Calculated properties

La3RhGa3Si2 in P-62m, no. 189
functional: DFT (r2SCAN)
bulk modulus B: 78 GPa

C14H10Br2Cu2N4 in C2/c, no. 15
functional: r²SCAN+rVV10
effective electron mass at 2° to the c direction: 13 mₑ
electron effective mass along the b axis: 18 mₑ
me* at 2° from the (100) plane normal: 21 mₑ

YBi2InO6 in P21/c, no. 14
functional: r²SCAN + SOC
spin splitting of the valence band: 0.00 meV
spin-splitting coefficient αVB: 0.00 eV Å
SOC-induced conduction-band spin splitting: 0.00 meV
SOC-induced spin-splitting parameter α (conduction band): 0.00 eV Å

LiHfNiGa in F-43m
functional: hybrid DFT (HSE06)
theoretical minimum direct band gap: 1.68 eV
theoretical Eg (with SOC): 1.03 eV
theoretical minimum direct band gap with spin-orbit coupling: 1.62 eV